## Sn2SrTe3 (010) (C2/m), 20.5-Å-thick slab
DFT (PBEsol) results
ionisation energy: 4.9 eV